monoclinic LiSbS2(001) slab (C2/c, No. 15), 10.9 Å film | PBEsol | mean distance to the nearest neighbour 2.484 Å | distance between the film's outermost nuclei 8.438 Å | shortest distance between two atoms 2.401 Å
tetragonal Li2Pd7Pt5Cd2 (I-42m, No. 121) | PET-OMat-S (machine-learned potential) | volume 15.5 Å³/atom
hexagonal WMoO4 (P-6m2, No. 187), Bi incorporated on the W sublattice (Bi_W), 1 in 4 | PBE+D3(BJ) (remark: doubtful) | net spin moment of the cell 0.318 μB | largest spin moment on one atom 0.032 μB
HfZrN2 (P-6m2), P substituting for N, 1 in 18 | LDA | substitution energy 4.05 eV
orthorhombic Mg7ZnO8 (Cmmm, No. 65), N incorporated on the O sublattice (N_O) (site 2 of 4), 1 in 16 | LDA | lattice constant a 5.924 Å | lattice constant b 11.84 Å | lattice constant c 4.151 Å | mean distance from the doped site to its 6 nearest neighbours 2.075 Å | change in volume per atom 0.367 %
CsCl-type CaTl (Pm-3m), neutral H interstitial, 32-atom cell, Tl-rich | PBE | formation energy 0.33 eV
cubic Fe3Sn(110) slab (Fm-3m, No. 225), 8.4 Å film | PBEsol | surface energy 1.71 J/m2
double perovskite Cs2AgInF6 (Fm-3m), (110) surface, 6.4 Å film | PBEsol | ionization potential 6.28 eV
orthorhombic CdHgSb2S4Cl2 (Pmn2_1, No. 31) | PBE | formation energy -0.46 eV/atom
trigonal WMoSe2Te2 (P3m1, No. 156) | HSE06@PBE | calculated widest gap near the Fermi level 1.004 eV | calculated gap between filled and empty levels 1.004 eV
CaInAlO4 (R3m) | MACE-MPA-0 (machine-learned potential) | lowest optical phonon at the zone centre (negative if imaginary) 89.62 cm⁻¹
bcc Fe (Im-3m), (001) surface, 5.7 Å film | PBEsol | density of states within about 0.2 eV of the Fermi level 1.421 states/eV per atom | spin polarisation near the Fermi level -64.26 % | largest spin moment on one atom 2.938 μB
HfGa2-type TiAl2(001) slab, 18.1 Å film | PBE | work function 4.00 eV
tetragonal BSbO4(100) slab (I-4, No. 82), 9.6 Å film | rSCAN | electron affinity 3.84 eV
corundum-type In2O3 (R-3c), (0001) surface, 4.9 Å film | HSE06@PBE | ionization potential 6.69 eV [lab value: In2O3 (Ia-3): ionisation energy = 8.15 eV]
hexagonal AlV(11-20) slab (P-6m2, No. 187), 4.1 Å film | PBE | density of states within about 0.2 eV of the Fermi level 0.969 states/eV per atom
wulfenite (PbMoO4) (I41/a), (001) surface, 12.0 Å film | PBEsol | mean distance to the nearest neighbour 1.895 Å | distance between the film's outermost nuclei 10.72 Å | shortest distance between two atoms 1.736 Å
trigonal Ge2Si9C (P3m1, No. 156), neutral antisite Si on the Ge sublattice (Si_Ge) (site 2 of 2), 48-atom cell, from the pure elements | PW91 (remark: doubtful: it includes the strain energy of another functional's geometry) | formation energy -0.18 eV
hexagonal Cs2TiPCl(11-20) slab (P-6m2, No. 187), 6.4 Å film | HSE06 | calculated band gap 1.35 eV
orthorhombic SnSiO4(010) slab (Cmmm, No. 65), 9.8 Å film | PBE | surface energy 1.13 J/m2
wurtzite CdTe (P63mc), (10-10) surface, 16.2 Å film | PBE | surface energy 0.18 J/m2
rhombohedral InAlSbBi(11-20) slab (R3m, No. 160), 6.9 Å film | PBE (remark: doubtful: the gap is so narrow that the bands may be crossed or inverted) | calculated smallest direct gap 0.386 eV
rhombohedral Nb2WMo2(10-11) slab (R-3m, No. 166), 11.3 Å film | r²SCAN+rVV10 | density of states within about 0.2 eV of the Fermi level 0.702 states/eV per atom
Ta6Fe7 (R-3m) | PBE | magnetic moment 0.68 μB/atom